With optB88-vdW, we obtain for a (101̄0)-oriented surface of InAlO₃ [P6₃/mmc] (film 8.5 angstroms in thickness) an EA of 4.66 eV.

With PBEsol, we obtain for a (100)-oriented surface of ZnMnF₂Cl₂ [Cmmm] (film 13.6 angstroms in thickness) an E_surf of 0.21 J/m^2.